## (101) face of alpha-cristobalite (SiO$_2$) bearing 4.9 fluorine atoms per square nanometer, C atom (bonded to 3 H and Al; one of 2 alike) of intact adsorbed AlMe2Cl, coverage = 0.61/nm2
r2SCAN ΔSCF on r2SCAN+rVV10 geometries results
remark: not checked against measurements
core-level C 1s binding-energy shift (relative to C bonded to 3 H and Al in gaseous AlMe2Cl): -0.82 eV
initial-state part of the C 1s shift (relative to C bonded to 3 H and Al in gaseous AlMe2Cl): -0.30 eV
final-state (screening) part of the C 1s shift (relative to C bonded to 3 H and Al in gaseous AlMe2Cl): -0.52 eV